Task: estimate the r²SCAN+rVV10 result for the reaction Se-Se + HBr → Se-Br + H-Se of one molecule with one Se-Se bond in amorphous GeSe2 (at one 2.35 Å bond picked as typical, with the attacked Se bonded to 1 Se and 1 Ge, and the leaving Se to 1 Se and 1 Ge at an angle of 91° to the bond, in the product) (remark: a learned potential made the glass).
Answer: net Bader charge of the selenium atom under attack -0.09 e, Bader charge of the leaving selenium -0.13 e, Bader charge of the bromine from the molecule -0.31 e and Bader charge on the transferred H atom -0.02 e